First-principles data

According to harmonic transition-state theory on RPBE//rev-vdW-DF2, the reaction Ir(MeCp)(cod)* → Ir(cod)* + (MeCp)* on Ir(111) precovered with 0.6 (MeCp) per nm² (1.61 nm² cell, cod: 1,5-cyclooctadiene) (remark: any barrier to entering the layer is left out; the saddle is mainly another motion than the bond's breaking; may be too fast, as any rise to the separated fragments isn't counted) has a log10 of the reactive sticking probability at 300 °C, assuming no blocking by the layer of -23.4.
At the harmonic transition-state theory on RPBE//rev-vdW-DF2 level, the reaction RuCp2* → Ru(Cp)* + (Cp)* on Ru(0001) precovered with 10.1 O per nm² (in-plane cell area 1.59 nm²) (remark: DFT didn't follow the whole path; may be too fast, as any rise to the separated fragments isn't counted) shows a log10 of the reactive sticking probability at 300 °C, assuming no blocking by the layer of -27.8.
According to harmonic transition-state theory on r2SCAN+rVV10//rev-vdW-DF2, the elementary step *Si2H6 → *SiH3SiH2 + *H on Si-terminated C54-TiSi2(111) in the presence of 4.4 preadsorbed CH3CH(CH3)O per nm² (in-plane cell area 1.36 nm²) (remark: the same calculation in rev-vdW-DF2 missed its lab check on clean surfaces' barriers; the layer has a lower arrangement that the search missed; the surface itself rearranges; counts from the reactant's rearranged layer; the top may be too high, as its layer is in a higher form than the reactant's; the search may have missed a lower arrangement of the layer; the barrier may be far too high, as the top wasn't joined to the reactant; no saddle, as the path falls straight to the products; further bonds break past the saddle) has a log10 of the reactive sticking probability at 300 °C, assuming no blocking by the layer of -10.8.
According to harmonic transition-state theory on rev-vdW-DF2, the reaction HCl* → Cl* + H* on Si-terminated tetragonal MoSi2(112) precovered with 3.2 CH per nm² (in-plane cell area 1.24 nm²) (remark: this method missed its lab check on clean surfaces' barriers; any barrier to entering the layer is left out) has a log10 of the reactive sticking probability at 300 °C, assuming no blocking by the layer of -0.2.
At the harmonic transition-state theory on rev-vdW-DF2 level, the reaction HCOOH* → CHOH* + O* on Mo(110) precovered with 5.3 Cl per nm² (1.12 nm² cell) (remark: this method missed its lab check on clean surfaces' barriers; the barrier may be too high, as the path starts above the reactants' lowest state; the layer rearranges into a higher form than its reference, and a lower one may exist; any barrier to entering the layer is left out) shows a log10 of the reactive sticking probability at 300 °C, assuming no blocking by the layer of 0.0.
According to harmonic transition-state theory on r2SCAN+rVV10//rev-vdW-DF2, decomposition of adsorbed AlH(CH3)2 to adsorbed AlH(CH3) and adsorbed CH3 on Al/Ir-terminated IrAl(110) (remark: the same calculation in rev-vdW-DF2 missed its lab check on barriers; it probably has a faster way to split) has a log10 of the probability of reaction per surface impingement from the gas at 300 °C of 0.0.
At the harmonic transition-state theory on RPBE//rev-vdW-DF2 level, the reaction Cu(dmap)2* → Cu(dmap)* + dmap* on Al-terminated θ-CuAl2(001) precovered with 15.9 Al per nm² (1.83 nm² cell, dmap: 1-dimethylamino-2-propoxide) (remark: the surface itself rearranges; may be too fast, as any rise to the separated fragments isn't counted) shows a log10 of the probability of reaction per surface impingement from the gas at 300 °C of 0.0.
At the harmonic transition-state theory on optB88-vdW//rev-vdW-DF2 level, the decomposition of adsorbed Rh(acac)3 to adsorbed Rh(acac)2 and adsorbed acetylacetonate on the rhodium (111) surface precovered with 7.6 hydrogen atoms per square nanometer (1.57 nm² cell, acac: acetylacetonate) (remark: the same calculation in rev-vdW-DF2 missed its lab check on clean surfaces' barriers; any barrier to entering the layer is left out; no saddle, and the path may rise further; may be too fast, as any rise to the separated fragments isn't counted) shows a log10 of the reactive sticking probability at 300 °C, assuming no blocking by the layer of -0.1.
According to harmonic transition-state theory on RPBE//rev-vdW-DF2, the reaction NbCp(CO)4* → NbCp(CO)3* + CO* on Si-terminated NbSi2(10-12) has a log10 of the probability of reaction per surface impingement from the gas at 300 °C of -14.7.
According to harmonic transition-state theory on rev-vdW-DF2, the reaction AlCl* → Al* + Cl* on Al/Ni-terminated NiAl(110) precovered with 10.7 O per nm² (0.94 nm² cell) (remark: this method missed its lab check on clean surfaces' barriers; the surface itself rearranges; any barrier to entering the layer is left out; only an estimate, as no saddle converged) has a log10 of the reactive sticking probability at 300 °C, assuming no blocking by the layer of 0.0.
At the harmonic transition-state theory on RPBE//rev-vdW-DF2 level, the elementary step C2H2* → 2CH* on Ti5Si3(0001) (Si/Ti-terminated) (remark: the saddle has no imaginary mode on a rigid slab; its magnetic state may differ from rev-vdW-DF2's; the program warned about an electronic state; the barrier may be too low, as DFT didn't follow the whole path) shows a log10 of the probability of reaction per surface impingement from the gas at 300 °C of 0.0.